Computed values

| formula | space group | method | result |
|---|---|---|---|
| Ba2CaAl3Si3 | P63/mcm | r2SCAN | net magnetic moment μ 0.00 μB/atom |
| PdSi2Se5 | Cm | HSE06 | calculated band gap Eg 1.67 eV |
| NbOBrF2 | No. 8 | r2SCAN+rVV10 | density 3.90 g/cm3; E_hull (compound itself excluded from the hull) 96 meV atom⁻¹; atomization energy per atom 5.19 eV per atom |
| CaAu2O4 | No. 88 | r2SCAN | density 9.09 g/cm3; atomization energy per atom 4.14 eV per atom |